Cu7Al [Fm-3m] by PET-OMAD-S (machine-learned potential) -> formation enthalpy -0.09 eV/atom
K3CeP2S8 [P21/c] by DFT (PBEsol) -> formation enthalpy -1.07 eV/atom
Mg5PdIn [P4/mmm] by DFT-LDA (remark: doubtful: it includes the strain energy of another functional's geometry) -> formation enthalpy -0.30 eV/atom
B6As5Sb [Pm] by DFT-LDA -> formation enthalpy 0.07 eV/atom
EuNiSnGe2 [I4mm] by rMS-RPBEl (remark: doubtful: it includes the strain energy of another functional's geometry) -> formation enthalpy -0.51 eV/atom
Ag4AuIn3 [P2/m] by DFT (PBEsol) -> formation enthalpy -0.06 eV/atom
Pb4Hg3S6Se [R3m] by PET-OMat-S (machine-learned potential) -> formation enthalpy -0.26 eV/atom
Nb3Co4Al [P4/mmm] by r2SCAN meta-GGA -> formation enthalpy -0.17 eV/atom
TiPdHg2 [P4/mmm] by PET-OMat-S (machine-learned potential) (remark: not the ground state) -> formation enthalpy -0.03 eV/atom
Ga5AlP2As4 [Pmm2] by r2SCAN meta-GGA -> formation enthalpy -0.50 eV/atom
Sn2GeTe3 [Immm] by DFT (PBEsol) -> formation enthalpy -0.21 eV/atom
Y2PtZnO6 [R-3] by r2SCAN meta-GGA -> formation enthalpy -2.45 eV/atom